First-principles data

Crystal & Symmetry & Case & Method & Remark & Result \\
\hline
clean InAs (110) & - & reaction Sb (adatom) + As (top layer) → Sb (top layer) + As (adatom) (incorporation of an adatom), cell cross-section 1.57 nm² parallel to the surface & r2SCAN+rVV10 & - & mean length of the bonds between the antimony adatom and neighbouring substrate atoms 2.97 Å; average bond length between Sb in the topmost layer and the host atoms 2.80 Å \\
Ge(111), with one H on each top Ge atom & - & etch step (*Ge)3GeI + HI(g) → (*Ge)2GeI2 + *GeH (HI breaking the Ge-Ge back bond), 1.25 nm² cell & RPBE//r2SCAN+rVV10 & not checked against measurements & adsorption energy E$_{ads}$ prior to reaction, with negative values for exothermic adsorption 0.05 eV; minimum ΔE$_{rxn}$ over the sites sampled (separated reactants → product) 1.24 eV \\
Al(CH$_3$)$_3$(a) + MoCl$_5$(a) → Al(CH$_3$)$_3$Cl(a) + MoCl$_4$(a) on a Mo(111) surface & - & - & rev-vdW-DF2 & this method puts whole depositions too far uphill & reaction energy at infinite separation of the adsorbed species 0.96 eV \\
perovskite CaTiO$_3$ with 1 Mg and 2 Nb both substituting for Ti per 8 formula units & - & lowest-energy configuration found, zero stress, space group P1, pseudocubic axes with a ≤ b ≤ c & DFT (PBEsol) & not checked against measurements & a-axis length 3.825 Å; lattice constant b 3.838 Å; unit-cell dimension c 3.855 Å; formula-unit volume 56.58 Å³; average cation–anion–cation bond angle between linked octahedra 151.9 deg; maximum angular distortion of the unit cell from 90° 1.5 deg \\
[Mo(HPO$_4$)(H$_2$O)$_5$]⁺(aq) & - & octahedral, quartet, ligand bound by 1 phosphoryl O, protonated at phosphoryl O; ligand, in any protonation state: phosphate & ωB97M-V/SMD//B3LYP-D4 with no outer waters & - & Wiberg bond order from Mo to the ligand's phosphoryl O 0.56; minimum Mo–water Wiberg bond order 0.31; largest Mo–water Wiberg bond order 0.39 \\
SiH$_3$(NiPr$_2$) on 2×1-reconstructed Si$_{0.5}$Ge$_{0.5}$(100) with both atoms of each dimer capped by one Cl & - & adsorbed as the whole molecule, 0.82 per square nanometre & RPBE-D3//r2SCAN+rVV10 & not checked against measurements; one random arrangement of the alloy; at best metastable, as a reacted form is lower in r2SCAN+rVV10 & adsorption energy (negative if bound) -0.39 eV \\
gaseous AlMe2(OPh) & - & name: dimethyl(phenoxo)aluminium & binary-encounter-Bethe (BEB) theory on G0W0 levels//ωB97X-D3(BJ) & this method missed its lab check & peak electron-impact total ionization cross section (TICS) 25.2 Å² \\
HfO2 & Pca21 & Sc on Hf's site next to interstitial H, charge -1, spin 1/2, about C1 symmetry & HSE06 hybrid DFT & this charge is never the stable one; the electron may be partly the host's own & summed spin population Σρ(H) 0.26 electrons; summed spin population Σρ(Hf) 0.42 electrons; summed spin population Σρ(O) 0.32 electrons; summed spin population Σρ(Sc) 0.00 electrons \\
4H-SiC & P6$_3$mc, hexagonal & nitrogen–vacancy complex ($\mathrm{N_{C}}$–$\mathrm{V_{C}}$), C_h–C_k site pair, M(q = +2) = 1 μ_B, M(q = +1) = 0 μ_B & HSE06 hybrid DFT & the pair isn't bound at some charges; such values missed their lab check & E(q = +2, R$_{eq}$ of q = +1) − E(q = +2, R$_{eq}$ of q = +2) 0.73 eV; Huang–Rhys factor for lattice relaxation after the charge-state change +1 → +2, evaluated in charge state +2 22; accepting-mode phonon energy ħΩ for charge state +2, along the +2/+1 configuration coordinate 30 meV; E(q = +1, R$_{eq}$ of q = +2) − E(q = +1, R$_{eq}$ of q = +1) 0.77 eV; Huang–Rhys factor for lattice relaxation after the charge-state change +2 → +1, evaluated in charge state +1 19; accepting-mode phonon energy ħΩ for charge state +1, along the +2/+1 configuration coordinate 38 meV \\
CaO & Fm$\bar{3}$m, cubic & decohesion between adjacent (211) planes, separated between two adjacent mixed Ca–O layers, originally 0.98 Å apart & r2SCAN meta-GGA & - & unrelaxed separation energy at an opening displacement of 0.15 Å 0.100 J/m^2; unrelaxed separation energy at an opening displacement of 0.3 Å 0.356 J/m^2; unrelaxed separation energy at an opening displacement of 0.45 Å 0.714 J/m^2; unrelaxed separation energy at an opening displacement of 0.6 Å 1.135 J/m^2; unrelaxed separation energy at an opening displacement of 0.8 Å 1.738 J/m^2; unrelaxed separation energy at an opening displacement of 1.05 Å 2.490 J/m^2 \\
GaSb & F$\bar{4}$3m, cubic & Be substituting for Ga at the Sb core of a 90° Shockley partial, Burgers vector 1/6⟨112⟩, line along ⟨110⟩, glide plane (111), core structure: glide set, with the double-period reconstruction, one defect per 17.3 Å of line & HSE06 on r2SCAN geometries & the same calculation in r2SCAN missed its lab check in Si; includes the potential of a charged line, which depends on the cell; an electronic state is unsure & E$_b$ to the dislocation (E$_b$ > 0 attractive), E$_F$ − E$_{VBM}$ = 0.1 eV 0.33 eV; E$_b$ to the dislocation (E$_b$ > 0 attractive), E$_F$ − E$_{VBM}$ = 0.58 eV 0.33 eV \\
an O vacancy near the interface of SiO2 on Ge(001) & - & 0.5 Å into the amorphous SiO2 from interface 1, total charge +1, reaction: Si-H-Ge → Si-Ge + H on a nearby anion & r2SCAN meta-GGA & one path at one site in one model; the products have a lower arrangement; only H's modes are counted; not checked against measurements & ΔE$_{ZPE}$‡ (forward, H) -0.048 eV; zero-point energy of the transition state minus that of the reactant state, with deuterium -0.034 eV; zero-point vibrational energy correction to the reverse activation barrier, ordinary hydrogen (¹H) -0.156 eV; ΔZPE of the reverse barrier with deuterium -0.110 eV; ZPE correction to ΔE$_{rxn}$ with ordinary hydrogen (protium) 0.108 eV; ΔZPE of reaction for D 0.076 eV \\
Ba-doped rock-salt SrO (8 Ba replacing Sr in 16 formula units) & - & a single unstressed quasi-random cell & HSE06 on r2SCAN+rVV10 geometries & not checked against measurements & mixing enthalpy at 0 K relative to 0.5 rock-salt SrO + 0.5 rock-salt BaO 57.2 meV per formula unit \\
alpha-Al2O3 & R-3c & interstitial W, net spin 1 μB at charge +3 and 2 μB at charge +2, in a metastable form at charge +3 & DD-r2SCAN & one charge is never the lowest (negative U); the same atoms are lower as another defect; such values missed their lab check & E$_{em}$^vert (e⁻ capture, initial q = +3) 4.84 eV; Franck-Condon photoionization energy for electron release from charge +2 7.23 eV; photon energy of vertical emission on hole capture at charge +2, if radiative 2.92 eV; vertical hole photoionization energy of the defect in charge state +3 5.31 eV \\
ordered Hf$_{0.5}$Zr$_{0.5}$O$_2$ & Pc, monoclinic & manganese-on-hafnium substitution ($\mathrm{Mn_{Hf}}$), polar orthorhombic phase, Hf and Zr in alternate (001) planes, charge -2, spin 5/2, about C1 symmetry, nucleus: O with 2 Zr at 1.97 to 2.07 Å and 1 Mn at 2.21 Å, 2.21 Å from the atom with the most spin, mean of 2 alike & PBEsol on HSE06 geometries & - & a$_{iso}$(¹⁷O) -7.30 MHz; uniaxial hyperfine constant b of the oxygen-17 nucleus (A∥ = a + 2b) -1.13 MHz; atomic spin population (Voronoi partitioning) 0.052 electrons \\
bare W(110) substrate & - & ordered monolayer of the carboxylic acid C7H5F9O2 (R-COOH → RCOO* + ½ H2, R = 1H,1H,2H,2H-perfluorohexyl), molecules packed at 2.83 per nm², 1 to a cell & rev-vdW-DF2 & this kind of calculation missed its lab check; such tilts were far too large; a carboxylate has bent over, and binds through its carbon too & cant angle of the chains from the surface normal 53 deg \\
Na/Al co-substituted wurtzite ZnO with cation-site fractions of 25% Na and 25% Al & - & single-domain, fully relaxed Zn$_{24}$Na$_{12}$Al$_{12}$O$_{48}$ supercell, one special quasi-random structure & r2SCAN meta-GGA & not checked against measurements & piezoelectric stress coefficient e$_{33}$ 1.26 C m⁻²; piezoelectric stress coefficient e$_{31}$ -0.43 C m⁻²; piezoelectric stress coefficient e$_{15}$ -0.37 C m⁻²; clamped-film piezoelectric coefficient e$_{31}$,f -1.08 C m⁻² \\
Ir(111) surface with a 1/4 ML (2×2) oxygen overlayer in fcc hollow sites & - & C atom (bonded to H, 2 C and Co; one of 5 alike) of intact adsorbed CoCp(CO)2, adsorbed at an areal density of 0.98/nm² & r2SCAN ΔSCF on r2SCAN+rVV10 geometries & not checked against measurements; at best metastable, as a reacted form is lower; a bond of the surface opens & core-level C 1s binding-energy shift (relative to C bonded to H, 2 C and Co in gaseous CoCp(CO)2, after adding the adsorbate-free surface's work function) -1.19 eV; initial-state part of the C 1s shift (relative to C bonded to H, 2 C and Co in gaseous CoCp(CO)2, after adding the adsorbate-free surface's work function) 1.34 eV \\
AlV$_2$C & P6$_3$/mmc, hexagonal & beryllium diffusion by exchange with a vacancy, substitutional on the Al site, paired with V_Al & optB86b-vdW on r2SCAN geometries & not checked against measurements; activation energies built on it missed their lab check & migration barrier within the (001) plane 0.79 eV; energy of the highest solute–vacancy exchange transition state above the lowest-energy solute–vacancy pair 0.73 eV \\
splitting of H$_2$* into 2 H* on Si-terminated TaSi$_2$(10$\bar{1}$2) with Cl precoverage of 9.2 per nm² & - & 1.53 nm² of surface per periodic cell & RPBE//rev-vdW-DF2 & the surface itself rearranges; the layer rearranges into a lower form than its reference; the layer has a lower arrangement that the search missed; counts from the reactant's rearranged layer; the top may be too high, as its layer is in a higher form than the reactant's; may include a further rebuilding of the surface; the layer is metastable; getting through the layer probably has a higher barrier & activation energy (E$_a$) relative to the adsorbed reactant state 0.68 eV \\
AlNi & Pm$\bar{3}$m, cubic & randomly distributed substitutional Cu on Ni sites, mean over directions with stationary atoms, defect-to-lattice-site ratio 25.0:100, or 50% of the nickel positions & LDA + Kubo-Greenwood on PBEsol geometries & - & residual (zero-temperature) resistivity 6.7 μΩ cm; residual electrical resistivity normalized by defect concentration 0.27 μΩ cm per % of sites \\
Zn/Ge co-substituted wurtzite AlN with cation-site fractions of 4.17% Zn and 4.17% Ge & - & fully relaxed, one Al$_{44}$Zn$_2$Ge$_2$N$_{48}$ SQS, uniform switching through the layered hexagonal (P6_3/mmc) structure & r2SCAN meta-GGA & the same calculation in r2SCAN+rVV10 missed its lab check; real films switch at far lower fields & forward intrinsic coercive field (maximum-slope estimate from the switching path) 34.2 MV/cm; intrinsic coercive field from the maximum slope of the switching path, backward 35.2 MV/cm \\
amorphous In-Zn-O with In:Zn = 5:1 & - & O atom (bonded to 3 In and 1 Zn; 3.65 Å from the defect) at interstitial H (charge -1; as H on metal; nearest metals In at 1.8 Å, In at 1.9 Å, In at 2.1 Å, Zn at 3.1 Å and In at 3.4 Å) & r2SCAN meta-GGA & not checked against measurements; a learned potential made the glass; the structure isn't a minimum in HSE06; usually not the lowest form at this charge; without the cell's charged background, about 0.2 eV higher per unit of positive charge; with the core hole its sign may differ & O 1s binding energy shift without final-state effects, relative to the O average in the defect-free film 0.17 eV; initial-state O 1s core-level binding energy shift relative to the same atom in the defect-free structure 0.02 eV \\
rearranged form of bare β-Si3N4(0001), after replacing 4.0 N per nm² by 3 Br each & - & removal of one surface atom as SiBr4(g), 1.50 nm² cell & RPBE//r2SCAN+rVV10 & not checked against measurements; a rebuilt layer, which a real surface needn't reach; an upper bound & energy required for removal at the least strongly held site found, any ligands being taken from the surface -0.90 eV \\
Li/Ta co-substituted AlN in the layered hexagonal phase, kept flat, with cation-site fractions of 8.33% and 8.33%, respectively & - & zero external stress, random alloy modelled by one Al$_{40}$Li$_4$Ta$_4$N$_{48}$ SQS & r2SCAN+rVV10 & - & volume per cation 20.15 Å³; c/a 1.269 \\
Ni interstitial in a-HfAl$_2$O$_5$ & - & total charge +1, E$_F$ halfway between the band edges, sample mean over cells with the metal at each cell's lowest-energy site & r2SCAN+rVV10 on r2SCAN geometries & not checked against measurements; a learned potential made the glass; the glass settled further in some cells & solution energy relative to bulk Ni 1.02 eV; solution energy relative to an isolated Ni atom -3.83 eV \\
amorphous SiO2 with 4.1 OH per nm² & - & reaction O-H* + MgCp2 → O-Mg(C5H5)* + CpH (first ligand exchange), 1.45 nm² cell & HSE06-D3(BJ)//r2SCAN+rVV10 with a ωB97M-V cluster correction & not checked against measurements; one patch of a glass that a learned potential made; the reference surface relaxed to a lower form & overall reaction energy ΔE (isolated reactants → isolated products) -0.96 eV; energy of the adsorbed products relative to the separated reactants, prior to desorption -1.66 eV; desorption energy of the gaseous byproduct 0.70 eV \\
atomic S on the TiN(100) surface & - & most favorable site, 1.4 S atoms nm⁻² & rev-vdW-DF2 & - & max. host atom displacement 0.57 Å; energy cost of distorting the host lattice 1.55 eV \\
gas-phase formation of GeH$_3$Cl and BHCl$_2$ from GeH$_4$ and BCl$_3$ via ligand exchange & - & - & CCSD(T)//ωB97X-D3(BJ) & not checked against measurements; its basis overbinds saddles with such heavy atoms, so the barrier is probably too low & activation enthalpy at 298 K relative to the separated reactants on the singlet surface 111.9 kJ mol⁻¹ \\
rutile (TiO$_2$) & - & cobalt-on-titanium substitution ($\mathrm{Co_{Ti}}$), M$_{tot}$ = 2 μ_B at q = +1, M$_{tot}$ = 1 μ_B at q = 0 & HSE06 hybrid DFT & one charge is never the lowest (negative U); the same atoms are lower as another defect; depends on the cell's size; the host also self-traps holes; such energies were too low in their lab check & vertical hole photoionization energy of the defect in charge state +1 1.65 eV \\
amorphous In-Ga-O with In:Ga = 1:2 & - & Ga atom (with a share of the trapped electrons; neighbours O at 1.90, 1.93 and 1.94 Å; nearest metal Ga at 2.62 Å; 1.71 Å from the defect) at an O vacancy with one H 2.3 Å away (charge -1; as H on metal; the missing O was bonded to 1 In and 3 Ga; the metals nearest to the vacant site are Ga at 1.6 Å, Ga at 1.7 Å, Ga at 2.3 Å, In at 2.7 Å and Ga at 3.3 Å) & r2SCAN ΔSCF & not checked against measurements; a learned potential made the glass; metals trap two of the electrons, and in HSE06 such forms are almost never as stable as charge +1; without the cell's charged background, about 0.2 eV higher per unit of positive charge & Ga 2p XPS binding energy shift vs. the mean over Ga atoms in the defect-free film -0.25 eV \\
amorphous phase of In-Ga-Zn-O with 2:1:3 cation stoichiometry & - & In atom (neighbours O at 2.07, 2.20, 2.25 and 2.36 Å; H at 1.76 Å; nearest metal In at 3.29 Å; 1.76 Å from the defect) at an O vacancy holding two H (charge 0; as two H on metals; the missing O was bonded to 3 In and 1 Zn; nearest metals In at 2.0 Å, Zn at 2.3 Å, In at 2.5 Å, In at 2.5 Å and Zn at 2.6 Å) & r2SCAN ΔSCF & not checked against measurements; a learned potential made the glass & In 3d XPS binding energy shift vs. the mean over In atoms in the defect-free film 0.28 eV \\